First-principles data

When ClCsSe<sub>2</sub>Th (space group P2<sub>1</sub>/m, #11) is calculated with r2SCAN+rVV10 shifted to the HSE06 gap, the absorption threshold for vertical transitions at α = 1 μm⁻¹ is 3.39 eV, the computed absorption onset relative to the band gap is 0.25 eV, the absorption threshold for vertical transitions at α = 10 μm⁻¹ is 3.67 eV, the optical absorption coefficient for vertical transitions at a wavelength of 589 nm is 0.00 per μm and the ideal solar cell efficiency η (thickness L = 0.5 μm, direct absorption) is 1.5 %.